* WMo2Ru5 in Fmm2, no. 42: r2SCAN N(E) within ~0.2 eV of E_F 0.724 states/eV per atom
* NbB in Pnma, no. 62: BEEF-vdW N(E) within ~0.2 eV of E_F 0.226 states/eV per atom